Computed values

HSE06 run on N2Sc2Ti [R-3m], on the lattice of Sc2ZrN2 finished: average DOS within approximately ±0.2 eV of the Fermi level = 0.320 states/eV per atom
r²SCAN run on As4CaLaMg4 [C2/m] finished: average DOS within approximately ±0.4 eV of the Fermi level = 0.255 states/eV per atom, enthalpy of mixing ΔH_mix from the P-3m1 end members CaMg2As2 and LaMg2As2 = 17.75 meV per atom
PET-OMat-S (machine-learned potential) run on S6Te2TiW3 [P3m1] (remark: doubtful: it includes the strain energy of another functional's geometry) finished: formation enthalpy = -0.66 eV per atom
r²SCAN run on In2Sc3N5 [C2/m] finished: mean atomic volume = 11.9 Å^3/atom